DFT results

Task: estimate the r2SCAN+U result for La3UO7 (Cmcm).
Answer: calculated least direct gap 2.45 eV and calculated band gap with spin-orbit coupling 2.20 eV